Simulation summary

Crystal	Symmetry	System	Method	Surface energy [J/m2]
C₆H₅OF (fluorophenol)	P2₁, monoclinic	(011) face	r2SCAN+rVV10	0.15